First-principles data

AgAuRe2O8 (I-4)
functional: r2SCAN
mean electron mass: 0.90 m_e

Ag2MgGeS4 (Aem2)
functional: MACE-MPA-0+D3(BJ) (machine-learned potential)
bulk modulus: 59 GPa